First-principles data

compound	case	functional	remark	result
an isolated pair of neutral Rh and Pb atoms	lowest electronic state found, relative to the separate atoms	scalar-relativistic CCSD(T)	not checked against measurements; lacks spin-orbit coupling, which matters here; less sure, as one determinant describes the pair poorly	V(r = 2.4 Å) -2.540 eV
free pair of neutral chlorine and selenium atoms	pair energy minus the sum of the isolated-atom energies, lowest state found	scalar-relativistic PBE0	not checked against measurements	V(r = 1.1 Å) 67.44 eV; V(r = 1.2 Å) 42.48 eV; V(r = 1.3 Å) 25.80 eV; V(r = 1.4 Å) 14.84 eV; V(r = 1.5 Å) 7.757 eV; V(r = 1.6 Å) 3.243 eV
free pair of neutral vanadium and thallium atoms	pair energy minus the sum of the isolated-atom energies, lowest state found	scalar-relativistic MP2	not checked against measurements; lacks spin-orbit coupling, which matters here	V(r = 1.6 Å) 16.44 eV; V(r = 1.8 Å) 6.880 eV; V(r = 2 Å) 2.517 eV; V(r = 2.2 Å) 0.526 eV; V(r = 2.4 Å) -0.499 eV
free pair of neutral iodine and rhenium atoms	pair energy minus the sum of the isolated-atom energies, lowest state found	scalar-relativistic MP2	not checked against measurements; lacks spin-orbit coupling, which matters here	V(r = 1.2 Å) 137.5 eV; V(r = 1.3 Å) 91.63 eV; V(r = 1.4 Å) 60.17 eV; V(r = 1.5 Å) 39.35 eV; V(r = 1.6 Å) 25.74 eV; V(r = 1.8 Å) 9.465 eV
free pair of neutral helium and cesium atoms	pair energy minus the sum of the isolated-atom energies, lowest state found	scalar-relativistic CCSD(T)	not checked against measurements	V(r = 1.6 Å) 5.164 eV; V(r = 1.8 Å) 2.724 eV; V(r = 2 Å) 1.425 eV; V(r = 2.2 Å) 0.755 eV; V(r = 2.4 Å) 0.418 eV; V(r = 2.6 Å) 0.250 eV
an isolated pair of neutral Ca and Lu atoms	lowest electronic state found, relative to the separate atoms	scalar-relativistic r2SCAN	not checked against measurements	V(r = 0.3 Å) 8145.7 eV; V(r = 0.35 Å) 5422.4 eV; V(r = 0.4 Å) 3724.8 eV; V(r = 0.45 Å) 2596.8 eV; V(r = 0.5 Å) 1848.3 eV; V(r = 0.6 Å) 1006.7 eV
an isolated pair of neutral Ge and W atoms	lowest electronic state found, relative to the separate atoms	scalar-relativistic CCSD(T)	not checked against measurements	V(r = 0.9 Å) 284.5 eV
free pair of neutral nitrogen and potassium atoms	pair energy minus the sum of the isolated-atom energies, lowest state found	scalar-relativistic MP2	not checked against measurements	V(r = 0.1 Å) 9892.5 eV; V(r = 0.125 Å) 6955.5 eV; V(r = 0.15 Å) 5144.9 eV; V(r = 0.2 Å) 3065.1 eV; V(r = 0.25 Å) 1941.5 eV; V(r = 0.3 Å) 1288.5 eV
an isolated pair of neutral Al and Ni atoms	lowest electronic state found, relative to the separate atoms	scalar-relativistic MP2	not checked against measurements	V(r = 0.2 Å) 6966.3 eV; V(r = 0.25 Å) 4444.1 eV; V(r = 0.3 Å) 2902.9 eV; V(r = 0.35 Å) 1957.6 eV; V(r = 0.4 Å) 1366.9 eV; V(r = 0.45 Å) 980.3 eV
free pair of neutral technetium and hafnium atoms	pair energy minus the sum of the isolated-atom energies, lowest state found	scalar-relativistic Hartree-Fock	not checked against measurements; lacks spin-orbit coupling, which matters here	V(r = 1.1 Å) 129.2 eV; V(r = 1.2 Å) 78.79 eV; V(r = 1.3 Å) 48.08 eV; V(r = 1.4 Å) 29.18 eV; V(r = 1.5 Å) 17.70 eV; V(r = 1.6 Å) 11.02 eV
an isolated pair of neutral Re atoms	lowest electronic state found, relative to the separate atoms	scalar-relativistic MP2	not checked against measurements	V(r = 0.5 Å) 5214.0 eV
free pair of neutral iron and cobalt atoms	pair energy minus the sum of the isolated-atom energies, lowest state found	scalar-relativistic r2SCAN	not checked against measurements; r2SCAN's free Co atom has a configuration that isn't the lowest in CCSD(T)	V(r = 0.8 Å) 178.8 eV; V(r = 0.9 Å) 103.3 eV; V(r = 1 Å) 58.96 eV; V(r = 1.1 Å) 33.42 eV; V(r = 1.2 Å) 19.17 eV; V(r = 1.3 Å) 10.88 eV
an isolated pair of neutral Al and Zn atoms	lowest electronic state found, relative to the separate atoms	scalar-relativistic MP2	not checked against measurements	V(r = 1.8 Å) 2.672 eV; V(r = 2 Å) 0.941 eV; V(r = 2.2 Å) 0.137 eV; V(r = 2.4 Å) -0.186 eV
an isolated pair of neutral Ar and Mo atoms	lowest electronic state found, relative to the separate atoms	scalar-relativistic Hartree-Fock	not checked against measurements	V(r = 0.25 Å) 8159.8 eV; V(r = 0.3 Å) 5390.6 eV; V(r = 0.35 Å) 3766.1 eV; V(r = 0.4 Å) 2627.5 eV; V(r = 0.45 Å) 1874.9 eV; V(r = 0.5 Å) 1381.5 eV
an isolated pair of neutral Tc and W atoms	lowest electronic state found, relative to the separate atoms	scalar-relativistic ωB97M-V	not checked against measurements; lacks spin-orbit coupling, which matters here	V(r = 1.1 Å) 127.3 eV; V(r = 1.2 Å) 74.16 eV; V(r = 1.3 Å) 41.82 eV; V(r = 1.4 Å) 22.17 eV; V(r = 1.5 Å) 10.47 eV; V(r = 1.6 Å) 3.767 eV
free pair of neutral hydrogen and lanthanum atoms	pair energy minus the sum of the isolated-atom energies, lowest state found	scalar-relativistic PBE0	not checked against measurements	V(r = 0.05 Å) 10547.1 eV; V(r = 0.07 Å) 6577.7 eV; V(r = 0.1 Å) 3815.2 eV; V(r = 0.125 Å) 2649.7 eV; V(r = 0.15 Å) 1946.5 eV; V(r = 0.2 Å) 1164.2 eV
free pair of neutral boron and rhenium atoms	pair energy minus the sum of the isolated-atom energies, lowest state found	scalar-relativistic Hartree-Fock	not checked against measurements	V(r = 0.5 Å) 587.4 eV; V(r = 0.6 Å) 330.9 eV
an isolated pair of neutral Be and Al atoms	lowest electronic state found, relative to the separate atoms	scalar-relativistic MP2	not checked against measurements	V(r = 0.25 Å) 858.0 eV; V(r = 0.3 Å) 614.3 eV; V(r = 0.35 Å) 447.8 eV; V(r = 0.4 Å) 329.3 eV; V(r = 0.45 Å) 244.4 eV; V(r = 0.5 Å) 183.4 eV
free pair of neutral aluminum and lead atoms	pair energy minus the sum of the isolated-atom energies, lowest state found	scalar-relativistic r2SCAN	not checked against measurements	V(r = 0.6 Å) 892.6 eV; V(r = 0.7 Å) 539.4 eV; V(r = 0.8 Å) 338.5 eV; V(r = 0.9 Å) 213.0 eV
free pair of neutral carbon and cadmium atoms	pair energy minus the sum of the isolated-atom energies, lowest state found	scalar-relativistic MP2	not checked against measurements	V(r = 1 Å) 44.78 eV; V(r = 1.1 Å) 28.63 eV; V(r = 1.2 Å) 18.27 eV; V(r = 1.3 Å) 11.59 eV; V(r = 1.4 Å) 6.968 eV; V(r = 1.5 Å) 3.929 eV
free pair of neutral zirconium and niobium atoms	pair energy minus the sum of the isolated-atom energies, lowest state found	scalar-relativistic LDA	not checked against measurements	V(r = 0.3 Å) 9968.7 eV; V(r = 0.35 Å) 6707.0 eV; V(r = 0.4 Å) 4764.1 eV; V(r = 0.45 Å) 3380.6 eV; V(r = 0.5 Å) 2413.3 eV; V(r = 0.6 Å) 1333.0 eV
free pair of neutral gallium and strontium atoms	pair energy minus the sum of the isolated-atom energies, lowest state found	scalar-relativistic Hartree-Fock	not checked against measurements	V(r = 2 Å) 4.852 eV; V(r = 2.2 Å) 2.496 eV; V(r = 2.4 Å) 1.169 eV; V(r = 2.6 Å) 0.473 eV
free pair of neutral potassium and tin atoms	pair energy minus the sum of the isolated-atom energies, lowest state found	scalar-relativistic LDA	not checked against measurements	V(r = 0.6 Å) 982.7 eV; V(r = 0.7 Å) 577.8 eV; V(r = 0.8 Å) 355.1 eV; V(r = 0.9 Å) 229.9 eV; V(r = 1 Å) 154.1 eV; V(r = 1.1 Å) 105.4 eV
free pair of neutral calcium and rhodium atoms	pair energy minus the sum of the isolated-atom energies, lowest state found	scalar-relativistic MP2	not checked against measurements	V(r = 0.3 Å) 6276.4 eV; V(r = 0.35 Å) 4250.1 eV; V(r = 0.4 Å) 2957.9 eV; V(r = 0.45 Å) 2129.6 eV; V(r = 0.5 Å) 1572.2 eV; V(r = 0.6 Å) 905.9 eV